First-principles data

crystal	symmetry	functional	remark	result
Ni4Ta2Ca	P4/mmm	r²SCAN	the magnetic order is undecided	largest atomic moment 0.11 μB; magnetisation 0.01 T; size of the spin polarisation at Fermi level 3 %
NbLa2O5	C2/m	PET-MAD, harmonic, on a structure that the potential relaxed and DFT didn't	-	lowest optical phonon at Γ (negative if imaginary) by a learned potential 99 cm⁻¹; highest phonon at Γ without the LO shift by a learned potential 680 cm⁻¹; lowest phonon among the waves that double the cell (negative if imaginary) by a learned potential 53 cm⁻¹; most imaginary phonon (negative, or 0 if there is none) by a learned potential 0 cm⁻¹; top of the phonon spectrum by a learned potential 680 cm⁻¹; mean phonon frequency by a learned potential 289 cm⁻¹
FeMnB	Fddd	r²SCAN	-	formation energy -0.21 eV/atom
NaAgNO3F(101)	P2_12_12_1	r²SCAN	-	surface energy 0.21 J/m2